Relaxed structures from a DFT study of OH adsorbed on Rh(211) precovered with 7.5 C per nm²

They can include metastable forms and reference structures, such as a clean host or a free molecule. Learned potentials proposed many of the starting structures, and made any amorphous part.

A slab (C8HORh72), relaxed in rev-vdW-DF2 with the first 36 atoms held:
82
Lattice="10.4379 0 0 -2.0876 10.227 0 0 0 25" pbc="T T F"
Rh 9.394 0.852 6
Rh 7.307 2.557 6
Rh 5.219 4.261 6
Rh 3.131 5.966 6
Rh 1.044 7.67 6
Rh -1.044 9.375 6
Rh 3.479 0 6.778
Rh 1.392 1.704 6.778
Rh -0.696 3.409 6.778
Rh 7.654 5.114 6.778
Rh 5.567 6.818 6.778
Rh 3.479 8.523 6.778
Rh 5.915 0.852 7.556
Rh 3.827 2.557 7.556
Rh 1.74 4.261 7.556
Rh -0.348 5.966 7.556
Rh 8.002 7.67 7.556
Rh 5.915 9.375 7.556
Rh 0 0 8.334
Rh 8.35 1.704 8.334
Rh 6.263 3.409 8.334
Rh 4.175 5.114 8.334
Rh 2.088 6.818 8.334
Rh 0 8.523 8.334
Rh 2.436 0.852 9.112
Rh 0.348 2.557 9.112
Rh 8.698 4.261 9.112
Rh 6.611 5.966 9.112
Rh 4.523 7.67 9.112
Rh 2.436 9.375 9.112
Rh 6.959 0 9.89
Rh 4.871 1.704 9.89
Rh 2.783 3.409 9.89
Rh 0.696 5.114 9.89
Rh -1.392 6.818 9.89
Rh 6.959 8.523 9.89
Rh 9.356 0.852 10.608
Rh 7.296 2.553 10.62
Rh 5.212 4.259 10.643
Rh 3.126 5.962 10.637
Rh 1.037 7.656 10.635
Rh -1.023 9.36 10.612
Rh 1.405 1.701 11.418
Rh 9.721 3.397 11.444
Rh 7.617 5.101 11.449
Rh 5.559 6.779 11.404
Rh 3.45 8.489 11.428
Rh 1.387 10.202 11.455
Rh 8.008 7.676 12.134
Rh 5.915 0.786 12.186
Rh 3.8 2.506 12.223
Rh 1.698 4.211 12.186
Rh -0.418 5.936 12.209
Rh 5.939 9.308 12.238
Rh 8.318 10.204 12.803
Rh 8.412 1.705 13.005
Rh -0.065 8.549 13.049
Rh 6.316 3.416 13.088
Rh 4.253 5.201 13.121
Rh 2.062 6.885 13.113
Rh 8.686 4.301 13.83
Rh 4.506 7.725 13.77
C 6.747 1.473 13.921
Rh 0.248 2.524 13.902
C 4.535 3.37 13.92
C 2.372 5.069 13.869
Rh 6.733 6.327 13.933
C 0.152 6.848 13.926
Rh 2.483 9.369 13.893
C 6.394 8.441 14.041
Rh 2.274 0.774 14.073
C 0.339 0.701 14.601
Rh 5.194 10.036 14.748
Rh 2.768 3.376 14.75
Rh 0.629 5.065 14.75
Rh 5.024 1.695 14.868
C 8.273 5.79 14.9
C 3.757 0.287 15.132
Rh 7.89 9.21 15.109
Rh -0.981 7.034 15.544
O 8.309 8.18 16.884
H 7.533 7.721 17.252

A slab (C8HORh72), relaxed in rev-vdW-DF2 with the first 36 atoms held:
82
Lattice="10.4379 0 0 -2.0876 10.227 0 0 0 25" pbc="T T F"
Rh 9.394 0.852 6
Rh 7.307 2.557 6
Rh 5.219 4.261 6
Rh 3.131 5.966 6
Rh 1.044 7.67 6
Rh -1.044 9.375 6
Rh 3.479 0 6.778
Rh 1.392 1.704 6.778
Rh -0.696 3.409 6.778
Rh 7.654 5.114 6.778
Rh 5.567 6.818 6.778
Rh 3.479 8.523 6.778
Rh 5.915 0.852 7.556
Rh 3.827 2.557 7.556
Rh 1.74 4.261 7.556
Rh -0.348 5.966 7.556
Rh 8.002 7.67 7.556
Rh 5.915 9.375 7.556
Rh 0 0 8.334
Rh 8.35 1.704 8.334
Rh 6.263 3.409 8.334
Rh 4.175 5.114 8.334
Rh 2.088 6.818 8.334
Rh 0 8.523 8.334
Rh 2.436 0.852 9.112
Rh 0.348 2.557 9.112
Rh 8.698 4.261 9.112
Rh 6.611 5.966 9.112
Rh 4.523 7.67 9.112
Rh 2.436 9.375 9.112
Rh 6.959 0 9.89
Rh 4.871 1.704 9.89
Rh 2.783 3.409 9.89
Rh 0.696 5.114 9.89
Rh -1.392 6.818 9.89
Rh 6.959 8.523 9.89
Rh 9.361 0.848 10.62
Rh 7.295 2.552 10.621
Rh 5.21 4.254 10.64
Rh 3.128 5.961 10.627
Rh 1.037 7.661 10.616
Rh -1.028 9.362 10.609
Rh 1.399 1.691 11.414
Rh 9.71 3.396 11.434
Rh 5.563 6.777 11.415
Rh 3.457 8.5 11.415
Rh 7.614 5.096 11.453
Rh 1.385 10.204 11.452
Rh 5.913 0.792 12.188
Rh 3.776 2.505 12.245
Rh 1.693 4.209 12.168
Rh -0.418 5.928 12.221
Rh 8.021 7.68 12.151
Rh 5.952 9.309 12.245
Rh 8.333 10.203 12.844
Rh 8.403 1.716 13.014
Rh -0.037 8.571 13.022
Rh 6.286 3.414 13.095
Rh 4.258 5.204 13.106
Rh 2.062 6.91 13.059
Rh 8.679 4.257 13.843
C 2.387 5.123 13.791
Rh 4.463 7.747 13.758
C 6.717 1.516 13.93
Rh 0.254 2.543 13.862
C 4.497 3.343 13.934
C 0.161 6.865 13.928
Rh 2.457 9.382 13.888
Rh 6.665 6.346 13.96
C 6.356 8.412 14.042
Rh 2.301 0.794 14.105
C 0.38 0.753 14.62
Rh 5.122 10.066 14.722
Rh 2.763 3.51 14.839
Rh 0.666 5.131 14.789
Rh 4.988 1.696 14.902
C 8.046 5.549 15.013
Rh -1.377 7.117 15.058
C 3.762 0.252 15.18
Rh 7.724 9.338 15.156
O 1.344 3.891 16.373
H 0.747 3.141 16.556

A slab (C8HORh72), relaxed in rev-vdW-DF2 with the first 36 atoms held:
82
Lattice="10.4379 0 0 -2.0876 10.227 0 0 0 25" pbc="T T F"
Rh 9.394 0.852 6
Rh 7.307 2.557 6
Rh 5.219 4.261 6
Rh 3.131 5.966 6
Rh 1.044 7.67 6
Rh -1.044 9.375 6
Rh 3.479 0 6.778
Rh 1.392 1.704 6.778
Rh -0.696 3.409 6.778
Rh 7.654 5.114 6.778
Rh 5.567 6.818 6.778
Rh 3.479 8.523 6.778
Rh 5.915 0.852 7.556
Rh 3.827 2.557 7.556
Rh 1.74 4.261 7.556
Rh -0.348 5.966 7.556
Rh 8.002 7.67 7.556
Rh 5.915 9.375 7.556
Rh 0 0 8.334
Rh 8.35 1.704 8.334
Rh 6.263 3.409 8.334
Rh 4.175 5.114 8.334
Rh 2.088 6.818 8.334
Rh 0 8.523 8.334
Rh 2.436 0.852 9.112
Rh 0.348 2.557 9.112
Rh 8.698 4.261 9.112
Rh 6.611 5.966 9.112
Rh 4.523 7.67 9.112
Rh 2.436 9.375 9.112
Rh 6.959 0 9.89
Rh 4.871 1.704 9.89
Rh 2.783 3.409 9.89
Rh 0.696 5.114 9.89
Rh -1.392 6.818 9.89
Rh 6.959 8.523 9.89
Rh 9.367 0.859 10.611
Rh 7.297 2.555 10.618
Rh 5.212 4.255 10.635
Rh 3.122 5.958 10.627
Rh 1.036 7.663 10.613
Rh -1.034 9.353 10.616
Rh 1.387 1.699 11.422
Rh 9.721 3.397 11.446
Rh 7.621 5.093 11.438
Rh 5.55 6.774 11.406
Rh 3.457 8.493 11.424
Rh 1.39 10.204 11.451
Rh 5.912 0.797 12.184
Rh 3.779 2.498 12.224
Rh 1.684 4.215 12.19
Rh -0.424 5.951 12.188
Rh 7.971 7.694 12.237
Rh 5.929 9.355 12.199
Rh 8.331 10.22 12.849
Rh 8.412 1.735 13.01
Rh -0.022 8.582 13.016
Rh 6.284 3.423 13.091
Rh 4.239 5.195 13.106
Rh 2.087 6.92 13.067
C 2.374 5.134 13.819
Rh 4.567 7.759 13.754
C 6.584 8.195 13.804
C 6.714 1.539 13.917
C 4.486 3.33 13.928
Rh 8.725 4.241 13.855
Rh 6.643 6.133 13.937
C 0.138 6.891 13.918
Rh 2.498 9.365 13.887
Rh 0.263 2.481 14.007
Rh 2.341 0.779 14.075
C 0.433 0.627 14.636
Rh 5.156 10.102 14.676
Rh 2.783 3.5 14.828
Rh 0.67 5.25 14.804
Rh 5.002 1.7 14.915
Rh 8.947 7.081 14.954
C 8.017 5.441 15.084
Rh 7.605 9.312 15.129
C 3.796 0.24 15.166
O 0.899 3.419 15.905
H 0.619 3.08 16.771

A slab (C8HORh72), relaxed in rev-vdW-DF2 with the first 36 atoms held:
82
Lattice="10.4379 0 0 -2.0876 10.227 0 0 0 25" pbc="T T F"
Rh 9.394 0.852 6
Rh 7.307 2.557 6
Rh 5.219 4.261 6
Rh 3.131 5.966 6
Rh 1.044 7.67 6
Rh -1.044 9.375 6
Rh 3.479 0 6.778
Rh 1.392 1.704 6.778
Rh -0.696 3.409 6.778
Rh 7.654 5.114 6.778
Rh 5.567 6.818 6.778
Rh 3.479 8.523 6.778
Rh 5.915 0.852 7.556
Rh 3.827 2.557 7.556
Rh 1.74 4.261 7.556
Rh -0.348 5.966 7.556
Rh 8.002 7.67 7.556
Rh 5.915 9.375 7.556
Rh 0 0 8.334
Rh 8.35 1.704 8.334
Rh 6.263 3.409 8.334
Rh 4.175 5.114 8.334
Rh 2.088 6.818 8.334
Rh 0 8.523 8.334
Rh 2.436 0.852 9.112
Rh 0.348 2.557 9.112
Rh 8.698 4.261 9.112
Rh 6.611 5.966 9.112
Rh 4.523 7.67 9.112
Rh 2.436 9.375 9.112
Rh 6.959 0 9.89
Rh 4.871 1.704 9.89
Rh 2.783 3.409 9.89
Rh 0.696 5.114 9.89
Rh -1.392 6.818 9.89
Rh 6.959 8.523 9.89
Rh 9.367 0.855 10.613
Rh 7.295 2.555 10.62
Rh 5.21 4.254 10.637
Rh 3.124 5.961 10.627
Rh 1.037 7.66 10.618
Rh -1.031 9.35 10.618
Rh 1.4 1.692 11.41
Rh 9.716 3.398 11.433
Rh 7.619 5.093 11.445
Rh 5.555 6.777 11.405
Rh 3.458 8.497 11.423
Rh 1.387 10.201 11.456
Rh 5.91 0.796 12.187
Rh 3.773 2.501 12.239
Rh 1.69 4.213 12.174
Rh -0.42 5.94 12.216
Rh 7.978 7.696 12.236
Rh 5.933 9.352 12.203
Rh 8.336 10.223 12.846
Rh 8.399 1.731 13.008
Rh -0.027 8.57 13.03
Rh 6.275 3.416 13.098
Rh 4.244 5.195 13.101
Rh 2.081 6.916 13.073
C 2.379 5.128 13.8
Rh 4.559 7.757 13.753
C 6.577 8.227 13.829
C 6.704 1.528 13.931
Rh 0.264 2.525 13.866
C 4.478 3.33 13.933
Rh 8.7 4.233 13.854
Rh 6.649 6.165 13.944
C 0.158 6.865 13.932
Rh 2.494 9.368 13.888
Rh 2.315 0.785 14.101
C 0.394 0.724 14.627
Rh 5.166 10.094 14.681
Rh 0.668 5.145 14.805
Rh 4.986 1.699 14.919
Rh 2.756 3.515 14.851
Rh 8.988 7.069 14.99
C 8.024 5.456 15.077
Rh 7.648 9.326 15.125
C 3.78 0.236 15.167
O 1.314 3.858 16.368
H 0.717 3.103 16.531

A slab (C8Rh72), relaxed in rev-vdW-DF2 with the first 36 atoms held:
80
Lattice="10.4379 0 0 -2.0876 10.227 0 0 0 25" pbc="T T F"
Rh 9.394 0.852 6
Rh 7.307 2.557 6
Rh 5.219 4.261 6
Rh 3.131 5.966 6
Rh 1.044 7.67 6
Rh -1.044 9.375 6
Rh 3.479 0 6.778
Rh 1.392 1.704 6.778
Rh -0.696 3.409 6.778
Rh 7.654 5.114 6.778
Rh 5.567 6.818 6.778
Rh 3.479 8.523 6.778
Rh 5.915 0.852 7.556
Rh 3.827 2.557 7.556
Rh 1.74 4.261 7.556
Rh -0.348 5.966 7.556
Rh 8.002 7.67 7.556
Rh 5.915 9.375 7.556
Rh 0 0 8.334
Rh 8.35 1.704 8.334
Rh 6.263 3.409 8.334
Rh 4.175 5.114 8.334
Rh 2.088 6.818 8.334
Rh 0 8.523 8.334
Rh 2.436 0.852 9.112
Rh 0.348 2.557 9.112
Rh 8.698 4.261 9.112
Rh 6.611 5.966 9.112
Rh 4.523 7.67 9.112
Rh 2.436 9.375 9.112
Rh 6.959 0 9.89
Rh 4.871 1.704 9.89
Rh 2.783 3.409 9.89
Rh 0.696 5.114 9.89
Rh -1.392 6.818 9.89
Rh 6.959 8.523 9.89
Rh 9.362 0.847 10.623
Rh 7.295 2.552 10.619
Rh 5.209 4.257 10.641
Rh 3.127 5.96 10.632
Rh 1.041 7.66 10.614
Rh -1.031 9.362 10.604
Rh 1.395 1.695 11.424
Rh 9.717 3.396 11.442
Rh 7.615 5.099 11.448
Rh 5.559 6.777 11.417
Rh 3.454 8.494 11.419
Rh 1.388 10.209 11.445
Rh 5.912 0.789 12.18
Rh 3.785 2.507 12.223
Rh 1.694 4.21 12.189
Rh -0.421 5.936 12.191
Rh 8.015 7.676 12.152
Rh 5.947 9.307 12.246
Rh 8.325 10.194 12.848
Rh 8.407 1.714 13.012
Rh -0.029 8.584 12.987
Rh 6.284 3.421 13.076
Rh 4.232 5.213 13.121
Rh 2.071 6.892 13.083
Rh 8.668 4.252 13.834
Rh 4.457 7.757 13.77
C 6.715 1.528 13.913
Rh 0.253 2.554 13.903
C 4.497 3.384 13.919
C 2.342 5.08 13.878
C 0.186 6.898 13.903
Rh 2.445 9.386 13.88
Rh 6.646 6.334 13.954
C 6.358 8.396 14.036
Rh 2.277 0.794 14.087
C 0.354 0.758 14.623
Rh 0.588 5.141 14.727
Rh 5.109 10.079 14.714
Rh 2.748 3.415 14.783
Rh 4.983 1.71 14.867
C 8.063 5.561 14.992
Rh -1.403 7.163 14.974
C 3.748 0.277 15.158
Rh 7.687 9.364 15.173
